Simulation summary

compound & case & method & remark & V_O filling energy per ½Cl$_2$ (charge 0 vacant, +1 occupied, ε$_F$ at the CBM, negative if energy is released) [eV] & V_O filling energy per ½Cl$_2$ (charge +2 vacant, +1 occupied, ε$_F$ at the CBM, negative if energy is released) [eV] \\
\hline
one Cl atom replacing one O atom in a-InGaZnO$_4$ at a reduced density of 5.24 g/cm³ & parent site O, CN = 3: Ga (1.82 Å), Zn (1.90 Å), In (2.11 Å) & HISS & a learned potential made the glass; not checked against measurements; one site in one model & -1.60 & -3.13 \\